Calculated properties

compound & symmetry & system & method & result \\
\hline
CdMg$_3$Te$_2$S$_2$ & No. 35 & - & PET-MAD-S 1.6 (machine-learned potential) & shear modulus (Hill average) 16.03 GPa; Young's modulus (Hill average) 43.07 GPa; highest zone-centre vibration of the computed cell 310.5 cm⁻¹; energy of mixing from Mg3CdTe4 and Mg3CdS4 in the P-43m structure 47.07 meV/atom; Poisson's ratio (Hill average) 0.343; longitudinal speed of sound in a polycrystal 4.258 km/s \\
Li2TeIBr5 & Cm & -2% uniaxial strain along [100] & HSE06+D3 & volume 29.6 Å³ per atom \\
Pb$_2$HfGeO$_8$ & No. 35 & - & MGGAC & theoretical smallest direct gap 1.194 eV \\
Ga7P5Sb2 & R3m & on the lattice of In7P5Sb2 & DFT (PBEsol) & theoretical band gap 0.00 eV \\
Ta$_7$Ti & No. 123 & same cell size and shape as TiMo$_7$ & r2SCAN meta-GGA & mean distance to the nearest neighbour 2.724 Å; mean distance from the Ta site to its 8 nearest neighbours 2.727 Å \\
W$_3$Ru$_2$CN$_4$ & No. 156 & - & DFT (PBEsol) & lowest optical phonon at the zone centre (negative if imaginary) -132.8 cm⁻¹ \\
Te$_4$As$_3$PI$_4$ & No. 156 & - & PET-OMat-S+D3(BJ) (machine-learned potential) & elastic constant C44 6.92 GPa; highest zone-centre vibration of the computed cell 262.4 cm⁻¹; energy of mixing from TeAsI and TePI in the P3m1 structure -0.475 meV/atom; Poisson's ratio (Hill average) 0.252 \\
ScYCTe & No. 186 & same cell size and shape as YScCSe & DFT (PBEsol) & phonon-limited resistivity at 300 K 30.2 μΩ cm \\